Calculated properties

* MgNb₂V₂O₈ [No. 5]: r2SCAN+U effective mass of electrons 9.40 m0